Calculated properties

| crystal | method | migration barrier Em [eV] |
|---|---|---|
| Si(0)-Si(III)-O hop of H at the interface of (110) silicon with SiO2 (structural model H, entry 52, 2.31 Å Si-Si bond, 146° Si-O-Si angle) | r2SCAN (CP2K, relaxed, arrangements: 3, test path: True) | 1.16 |
| sulfur diffusing by the O-Si⁴⁺-O route where SiO2 meets the Si(001) substrate (interface model A, around site 21, Si-O-Si bridging angles 144° and 139°) | HSE06 hybrid DFT | 1.12 |
| B hopping along Si²⁺-O-Si⁴⁺ at a Si(001)/SiO2 interface, model B (across 21: Si-O-Si 150°) with charge +1 | HSE06 (CP2K, on a learned potential's structure) | 1.53 |
| C hop at a rough Si(001)–SiO2 boundary (path Si²⁺-O-Si⁴⁺, across 26, θ(Si-O-Si) = 159°) | HSE06 (VASP, on relaxed structures, arrangements: 3, test path: True) | 0.33 |
| Si diffusion via Si⁰-Ge-O at the SiO2/Si(110) interface with Ge occupying the Si³⁺ site (model D, entry 28, d(Si-Si) = 2.34 Å, ∠Si-O-Si = 139°) | r2SCAN (VASP, relaxed, force limit: 0.015, mesh: 3) | 0.86 |
| single Na atom moving along the O–Si⁴⁺–O linkage around site no. 15 (θ(Si–O–Si) = 143°, 135°) at the model B Si(001)–SiO2 interface with -1.5% applied strain and a total charge of +1 | HSE06 (CP2K, on relaxed structures) | 0.0200 |
| Ge jump along Si¹⁺→O→C (Si²⁺ replaced by C) in SiO2/Si(110) interface structure A (crossing no. 10, θ(Si–O–Si) = 139°) strained by +4.2% | HSE06 (CP2K, on relaxed structures, auxiliary basis: admm-tz2p) | 1.70 |
| atom of antimony migrating across linkage 5 (Si²⁺-O-Si⁴⁺, bond angle of 130 degrees) at the -1.2%-strained model A interface between Si(111) and SiO2 | HSE06 (VASP, on relaxed structures, arrangements: 3, fock grid: Normal, mesh: 3) | 0.46 |
| Si migration along the Si¹⁺–O–Si³⁺ path at the Si(110)/SiO2 interface (model G, across 28, Si–O–Si bond angle 150°) under -3.0% strain | HSE06 (CP2K, on relaxed structures, arrangements: 3, force limit: 0.02) | 1.39 |
| O diffusion via the O-Si⁴⁺-O path in +5.0% strained a-SiO2 (model G, around site 62, ∠Si-O-Si = 130° and 134°) | HSE06 (CP2K, on relaxed structures) | 1.61 |